HSE06 on r2SCAN+rVV10 geometries gives non-polar orthorhombic (Pbcn) HfO2 (clamped to the polar phase's (101) plane at +1% biaxial strain, in its own lowest orientation) (remark: not checked against measurements) an energy above the polar Pca2_1 film of 27.1 meV per formula unit.
r2SCAN+rVV10 gives Ce-doped orthorhombic Pbcn HfO₂ with 6.25% of cation sites doped (clamped to the polar phase's (001) plane at -2% biaxial strain, in its own lowest orientation, one quasi-random Hf30Ce2O64 cell) (remark: not checked against measurements) an energy above the polar Pca2_1 film of 30.8 meV per formula unit.